First-principles data

oxygen vacancy with incorporated nitrogen near the interface between amorphous Al2O3 and the amorphous In3GaZn2O8 beneath it, 6.7 Å into the amorphous In3GaZn2O8 from interface 2 / HSE06 hybrid DFT (remark: one site in one model; the glass itself may hold the carrier; includes a wider rearrangement of the stack; this method missed its lab check) / transition level above valence band of amorphous In3GaZn2O8 (+1/-1): 1.98 eV
O vacancy in the vicinity of the a-In3GaZn2O8/a-HfO2 interface, 2.9 Å into the amorphous In3GaZn2O8 from interface 1, at a site bonded to 2 Ga + 2 In / r2SCAN meta-GGA (remark: one site in one model; one charge is only metastable; the glass itself may hold the carrier; includes a wider rearrangement of the stack; not converged with the cell's size; a lower structure may be missing; the same calculation in HSE06 missed its lab check) / transition level above valence band of amorphous In3GaZn2O8 (+2/0): 1.75 eV